First-principles data

When Li2MgZnSb2 (#115) is calculated with r²SCAN, the formation energy per atom is -0.6 eV/atom.
We ran r2SCANh on Li2MgCdAs2 (#115) and found that its formation energy per atom is -0.8 eV/atom.
We ran r2SCAN+rVV10 on H2O (#141) (NM calculation) and found that its formation energy per atom is -1.1 eV/atom. When H2O (ice, P63/mmc) is measured, the formation enthalpy is -70.4 kcal/mol (273 K, at 0 C, from gaseous H2 and O2).
We ran r2SCAN+D3 on P2NHBr6 (P1) and found that its formation energy per atom is -0.3 eV/atom.
We ran r²SCAN on AgSr2CuO4 (#123) and found that its formation energy per atom is -1.8 eV/atom.
We ran r²SCAN on LaMnNi4 (#187) and found that its formation energy per atom is -0.2 eV/atom. In the lab, LaMnNi4 (P6/mmm) shows a formation enthalpy of -32 kcal/mol (298 K, aluminum solution calorimetry).
When YMnNi (#74) is calculated with r²SCAN, the formation energy per atom is -0.2 eV/atom.
We ran r2SCANh on KNaLaTaO5 (#129) and found that its formation energy per atom is -3.0 eV/atom.
When CoVO4 (#139) is calculated with r2SCAN+U, the formation energy per atom is -1.6 eV/atom.
We ran r2SCAN+U on LaSc(BO3)2 (#148) and found that its formation energy per atom is -3.4 eV/atom.
When LaLuO3 (#161) is calculated with PBE0, the formation energy per atom is -3.6 eV/atom.
When V2O3 (#73) is calculated with r2SCAN+U, the formation energy per atom is -2.5 eV/atom. As measured, V2O3 (R-3c) has a formation enthalpy of -296 kcal/mol (298 K).
When Mn2Ni4GaGe (R-3m) is calculated with r²SCAN, the formation energy per atom is -0.3 eV/atom.
We ran r²SCAN on La2NiCu3 (#25) and found that its formation energy per atom is -0.2 eV/atom.
When TlCuOF (#24) is calculated with r2SCAN+rVV10, the formation energy per atom is -1.1 eV/atom.
We ran r²SCAN on Li2MgHfO4 (#119) and found that its formation energy per atom is -3.0 eV/atom.
We ran r²SCAN on AgAsSeS (#7) and found that its formation energy per atom is -0.1 eV/atom.
We ran r²SCAN on Gd2MnFe3 (#166) and found that its formation energy per atom is 0.0 eV/atom.
We ran r2SCAN+U on Fe3VO6 (#1) and found that its formation energy per atom is -1.9 eV/atom.
When BaFe2TeSe2 (#6) is calculated with r²SCAN, the formation energy per atom is -1.0 eV/atom.
When NiSi3P4 (#215) is calculated with GGA-PBE, the formation energy per atom is -0.2 eV/atom.
When Tl2NiMnBr6 (#14) is calculated with r2SCAN+U+rVV10, the formation energy per atom is -0.9 eV/atom.
When delafossite CuScO2 (#166) is calculated with r2SCANh, the formation energy per atom is -2.6 eV/atom.
When CsNaPt (#62) is calculated with GGA-PBE, the formation energy per atom is 0.0 eV/atom.
We ran GGA-PBE on RbSn2IrS6 (#12) and found that its formation energy per atom is -0.7 eV/atom.
When Rb2NaTlF6 (Fm-3m) is calculated with r2SCAN0, the formation energy per atom is -2.7 eV/atom.
When BaTaS3 (P63/mmc) is calculated with HSEsol, the formation energy per atom is -1.7 eV/atom.
We ran r2SCAN+rVV10 on Mn2BiSb (#164) and found that its formation energy per atom is -0.1 eV/atom.
We ran GGA-PBE on AgBiS2 (#141) and found that its formation energy per atom is -0.2 eV/atom. Measurements on AgBiS2 (phase not stated) find a formation enthalpy of -118.6 kJ/mol (298 K, EMF).
When RbTiSe2 (#166) is calculated with r²SCAN, the formation energy per atom is -1.4 eV/atom.
We ran r2SCAN+rVV10 on Rb2SnSb2 (#72) and found that its formation energy per atom is -0.5 eV/atom.
We ran r²SCAN on VMn3 (#225) and found that its formation energy per atom is -0.1 eV/atom.